Computed values

compound; system; functional; average DOS within approximately ±0.2 eV of the Fermi level [states/eV per atom]
C49 ZrSi2; +1% biaxial strain in the (001) plane; LDA; 0.242